With r2SCAN, we obtain for tetragonal Ga4GeSb2Te [#121] a K0 of 53 GPa.

Calculations on rhombohedral Sn2Co3Ti2 [#160] with r2SCAN yield a K0 of 150 GPa.

With r2SCAN, we obtain for orthorhombic magnesium diselenite [#60] a K0 of 64 GPa.

Calculations on 3R-RhCuO2 with r2SCAN+U+rVV10 yield a K0 of 185 GPa.